We ran r2SCAN on the point defect Ir_Sn in cassiterite (tin dioxide) (in its lowest form at each charge) (remark: one charge would lose its carrier to a band; not checked against measurements) and found that its (+2/+1) thermodynamic transition level above the valence band edge is -0.20 eV, its pressure coefficient of the (+2/+1) transition level relative to the valence band maximum is -1 meV/GPa and its pressure coefficient of the depth of the (+2/+1) charge transition level below the conduction band edge is 54 meV/GPa.
We ran DD-r²SCAN on La on Zr's site next to Nb on Zr's site in monoclinic ZrO2 [P21/c] (in its lowest form at each charge) (remark: the pair may not be bound; not checked against measurements) and found that its (-1/-2) thermodynamic transition level above the valence band edge is 5.03 eV, its pressure coefficient of the (-1/-2) transition level relative to the valence band maximum is 33 meV/GPa and its pressure coefficient of the depth of the (-1/-2) charge transition level below the conduction band edge is -32 meV/GPa.
When a nearest-neighbor O_i–Sn_Si pair in alpha-quartz silica (in its lowest form at each charge) is calculated with HSE06 (remark: not checked against measurements), the (+1/0) thermodynamic transition level above the valence band edge is 1.75 eV, the pressure coefficient of the (+1/0) transition level relative to the valence band maximum is 18 meV/GPa and the pressure coefficient of the depth of the (+1/0) charge transition level below the conduction band edge is 88 meV/GPa.
When Cl on C's site in C [Fd-3m] (net spin 2 μB at charge +1 and 3 μB at charge 0) is calculated with HSE06 (remark: the spin is unsure), the (+1/0) thermodynamic transition level above the valence band edge is 2.69 eV and the (+1/0) thermodynamic transition level below the conduction band edge is 2.61 eV.